DFT results

Within BLYP, Zr substituting for Sc (site 2 of 2) in Sc2GaAlO6 in R3 (1 in 8) is found to have a calculated largest eigenvalue gap in the neighborhood of the Fermi level of 4.333 eV and a calculated ε(lowest unoccupied) − ε(highest occupied) of 0.000 eV.
The (010) face of Co₂AgCu in Cm, No. 8 (3.9 Å thick film) was studied in GGA-PBEsol, where its E_vac − E_F equals 4.45 eV.
Within r²SCAN+rVV10, P_O (2-fold site) in zinc tungstate in P2/c, No. 13 (on 1 of 16 sublattice sites) is found to have a net spin magnetic moment per cell of 1 Bohr magnetons and a highest spin magnetic moment among all atomic sites of 0.316 Bohr magnetons.
Within PBE0@PBE, the (110) face of SnSiO₄ in C222₁, No. 20 (10.2 Å thick film) is found to have an electron affinity χ of 5.11 eV.
A sheet of Re3Te2Se2Br in P-1 (1 layer) was studied in GGA-PBE, where its ionization potential (IP) equals 5.81 eV.
Within GGA-PBEsol, neutral Hᵢ in alpha-diplatinum silicide (24-atom supercell) is found to have a density of states within about 0.4 eV of the Fermi energy of 0.288 states/eV per atom.
Within GGA-PBE, Au_Cd in a sheet of cadmium bromide (on 1 of 12 sublattice sites) is found to have an electron affinity χ of 5.78 eV.
Measurements on bulk C (diamond, Fd-3m) find a smallest direct gap of 7.3 eV (298 K). The (10-11) face of hexagonal diamond (carbon) (H-terminated 4.8 Å slab) was studied in PBEsol+D3 (remark: doubtful), where its calculated minimum direct band gap equals 3.926 eV.
The (010) face of Fe₂Co in Fmmm, No. 69 (4.0 Å thick film) was studied in GGA-PBEsol, where its magnetization M equals 2.37 μ_B/atom.
Within GGA-PBEsol, Li₃Ga₂AlS₅O in Cm, No. 8 is found to have a density of 3.354 g/cm^3, an average nearest-neighbor distance of 2.292 Å, a unit-cell edge length a of 5.896 Å, a b of 10.27 Å, a lattice parameter c of 6.285 Å and a lattice angle β of the conventional cell of 108.9 °.
Within GGA-PBEsol, Sn₄S₆TeSe in R3m, No. 160 is found to have a bulk modulus K of 39 GPa.
Within GGA-PBEsol, GaSbP₆ in R3m, No. 160 is found to have a density of states within about 0.2 eV of the Fermi energy of 0.200 states/eV per atom, an isotropic shear modulus μ (Hill approximation) of 30.79 GPa, an E_Hill of 77.55 GPa, an elastic modulus C11 of 134.6 GPa, an elastic modulus C12 of 46.89 GPa and an elastic modulus C13 of 34.49 GPa.
Within r²SCAN, the (010) face of monoclinic KO₃Cl in P2₁/m, No. 11 (8.4 Å thick film) is found to have a surface energy γ of 0.24 J m⁻².
The (001) face of KSbSe₂ in P2/c, No. 13 (6.3 Å thick film) was studied in GGA-PBE, where its electron affinity χ equals 3.78 eV.
The (010) surface of WMoGeSi3 in Amm2 (9.2 Å film) was studied in GGA-PBE, where its E_vac − E_F equals 4.31 eV.
Within PBE+D3(BJ), a sheet of HfTaSn2S8 in P2/m (1 layer) is found to have an average nearest-neighbor distance of 2.515 Å, a thickness d from the bottommost to the topmost atom of 3.048 Å, a unit-cell edge length a of 3.565 Å and a b of 12.85 Å.